Simulation summary

compound  functional  result
titanium nitride (100) on top of Pt6Si5(001)  r2SCAN+rVV10  ideal work of separation 1.82 J/m²; closest atomic contact across the interface 1.84 angstrom; contact potential difference Φ(TiN) − Φ(Pt6Si5) -2.21 eV
hexagonal molybdenum ditelluride (0001) on top of magnesium hydride (110), coincidence cell 2  r2SCAN+rVV10  ideal work of separation 0.273 J/m²; closest atomic contact across the interface 2.95 angstrom; interface dipole barrier 0.130 eV
SrPd5(10-10) on top of LaGa2(0001)  r2SCAN+rVV10  ideal work of separation 3.71 J/m²; closest atomic contact across the interface 2.53 angstrom; contact potential difference Φ(SrPd5) − Φ(LaGa2) 1.86 eV
Ca2PI(10-11) on top of calcium fluoride (111), coincidence cell 2  r2SCAN+rVV10  ideal work of separation 0.388 J/m²; closest atomic contact across the interface 2.22 angstrom; interface dipole barrier 0.389 eV
Pnna GeAsSe(001) on P42/nmc HfO2(001)  r2SCAN+rVV10  ideal work of separation 0.462 J/m²; closest atomic contact across the interface 3.04 angstrom; interface dipole barrier -0.885 eV
xenon tetrafluoride (10-2) on top of lanthanum rhodate (001)  r2SCAN+rVV10  ideal work of separation 2.86 J/m²; closest atomic contact across the interface 2.00 angstrom; interface dipole barrier 2.29 eV
silver(110) on top of ruthenium(10-10), coincidence cell 3  r2SCAN+rVV10  ideal work of separation 2.77 J/m²; closest atomic contact across the interface 2.60 angstrom; contact potential difference Φ(Ag) − Φ(Ru) -0.599 eV
AlInP2(100) [zincblende (110)] on top of rhombohedral barium titanate (11-20)  r2SCAN+rVV10  ideal work of separation 1.67 J/m²; closest atomic contact across the interface 1.82 angstrom; interface dipole barrier 2.36 eV